DFT results

1. La3NiGeS7 [P1]: r²SCAN enthalpy of formation -1.76 eV per atom
2. K3Pd2O4 [Cmcm]: HSE06 theoretical energy band gap 0.69 eV
3. Ca7Al13 [P-3m1, #164]: r²SCAN real part of the dielectric constant at a wavelength of 633 nm -1.6, imaginary part of the dielectric function at 633 nm 19
4. Ba3P2Se8 [P21/c, #14]: r²SCAN+rVV10 bulk-to-shear modulus ratio 2.13, speed of sound (longitudinal) 3.35 km s⁻¹, shear wave velocity 1.80 km s⁻¹, Debye-averaged speed of sound 2.01 km s⁻¹, Debye temperature (ΘD) 194 K, glass limit of κ_lat 0.41 W/(m K)
5. Y2In3Al3 [Pmmm]: r²SCAN (remark: metallic, and in good metals electrons carry most of the heat) electronic part of the thermal conductivity at 300 K derived from the electrical resistivity via the W–F law 57 W/(m K), bulk-to-shear modulus ratio 1.54, speed of sound (longitudinal) 4.71 km s⁻¹, shear wave velocity 2.78 km s⁻¹, Debye-averaged speed of sound 3.08 km s⁻¹, Debye temperature (ΘD) 328 K, glass limit of κ_lat 0.73 W/(m K)
6. BaIr2P2 [I4/mmm, #139]: r²SCAN density of states at the Fermi level 0.49 per eV per atom
7. Na2TcI6 [R-3, #148]: HSE06 theoretical energy band gap 1.86 eV
8. FeV2O6 [C2/c, #15]: r²SCAN+U shear modulus 17.7 GPa, elastic modulus 48.6 GPa, Poisson ratio (ν) 0.37, crystallographic density Dx 3.43 g/cm³, bulk modulus of elasticity 61.6 GPa, AU 5.4